First-principles data

r2SCAN ΔSCF run on amorphous InGaZnO₄ generated with a cooling rate of 3 K/ps, O atom (neighbours Ga at 1.85 Å (which has 4 O), Ga at 1.90 Å (3 O), In at 2.16 Å (5 O); 2.93 Å from the defect) at an O vacancy (charge 0; the missing O was bonded to 1 In, 1 Ga and 1 Zn; nearest metals Ga at 1.6 Å, Zn at 1.6 Å, In at 1.9 Å, Ga at 3.5 Å and Ga at 3.6 Å) (remark: not checked against measurements; a learned potential made the glass) finished: O 1s core-level binding energy shift relative to the O average in the defect-free film = 0.29 eV
PBEsol ΔSCF on r2SCAN+rVV10 geometries run on pristine Si₀.₅Ge₀.₅(100) with buckled dimers in a p(2×2) arrangement, O atom (bonded to H and C, and to Si of the surface) of intact adsorbed EtOH, adsorption density 0.82 nm⁻² (remark: not checked against measurements; one random arrangement of the alloy) finished: O 1s core-electron binding-energy shift with respect to O bonded to H and C in gaseous C2H5OH = 0.63 eV
HSE06 ΔSCF run on amorphous Al₂O₃ on an amorphous In₃GaZn₂O₈ substrate, O atom (bonded to 2 Al at 1.84 to 2.01 Å and 2 In at 2.06 to 2.29 Å; 4.4 Å from the defect's centre; 0.6 Å into the amorphous In3GaZn2O8 from the interface) at an O vacancy (charge +2; 1.2 Å into the amorphous Al2O3 from the interface) in a stack (remark: atoms' shifts narrowly missed their lab check; one small model of the interface; includes a wider rearrangement of the stack) finished: E_B − ⟨E_B⟩ for O 1s (average taken inside the amorphous In₃GaZn₂O₈ without the defect) = 0.91 eV
r2SCAN ΔSCF run on Mo(110)/a-SiO₂/Mo(110) stack with 1.8 extra O atoms per nm², O atom (bonded to 1 Si at 1.57 Å and 1 La at 2.24 Å with an angle of 120°; bonded to the added La; 3.5 Å into the amorphous SiO2 from the electrode's outer plane) at La on Si's site (3.9 Å into the amorphous SiO2 from the electrode's outer plane) in a stack (remark: atoms' shifts narrowly missed their lab check; one small model of the interface; the stack has a lower, rebuilt form; includes a wider rearrangement of the stack; atoms move off their sites; the shift's zero is unsure by a few tenths of an eV) finished: shift in the oxygen 1s core-electron binding energy from its mean between 3 and 5.5 Å from the metal in defect-free amorphous SiO₂ = -2.71 eV
LAK ΔSCF on r2SCAN geometries run on amorphous In-Ga-Zn oxide (In:Ga:Zn = 1:1:2), O atom (neighbours Ga at 1.98 Å (which has 4 O), In at 2.06 Å (6 O), In at 2.09 Å (5 O); 2.55 Å from the defect) at interstitial H (charge -1; as H on metal; nearest metals Zn at 1.6 Å, Ga at 1.7 Å, Ga at 3.5 Å, In at 3.5 Å and In at 3.6 Å) (remark: not checked against measurements; a learned potential made the glass; usually not the lowest form at this charge; without the cell's charged background, about 0.2 eV higher per unit of positive charge) finished: O 1s core-level binding energy shift relative to the O average in the defect-free film = -0.47 eV
LAK ΔSCF on r2SCAN geometries run on amorphous In-Ga-Zn oxide (In:Ga:Zn = 2:1:2), O atom (neighbours Zn at 2.01 Å (which has 4 O), In at 2.03 Å (4 O), In at 2.10 Å (5 O)), defect-free, quenched sample 6 (remark: not checked against measurements; a learned potential made the glass) finished: O 1s core-level binding energy shift relative to the O average in the defect-free film = -0.48 eV
LAK ΔSCF on r2SCAN geometries run on amorphous indium-gallium oxide (1:2 In:Ga), O atom (neighbours Ga at 1.86 Å (which has 4 O), Ga at 1.86 Å (4 O), In at 2.19 Å (5 O); 3.72 Å from the defect) at an O vacancy (charge 0; the missing O was bonded to 1 In and 2 Ga; nearest metals Ga at 1.6 Å, In at 1.7 Å, Ga at 1.9 Å, Ga at 3.0 Å and Ga at 3.4 Å) (remark: not checked against measurements; a learned potential made the glass) finished: O 1s core-level binding energy shift relative to the O average in the defect-free film = 0.30 eV
HSE06 ΔSCF run on SiO₂ on the polar planes of GaN, O atom (bonded to 3 Ga at 1.96 to 2.03 Å; 0.1 Å from the defect's centre; 1.3 Å into the GaN from the interface at the Ga face (0001) of GaN) at an N vacancy (charge +1; 1.3 Å into the GaN from the interface at the Ga face (0001) of GaN) in a stack (remark: atoms' shifts narrowly missed their lab check; one small model of the interface; atoms move off their sites; includes this model's interface dipole) finished: E_B − ⟨E_B⟩ for O 1s (average taken inside the amorphous SiO₂ without the defect) = 0.30 eV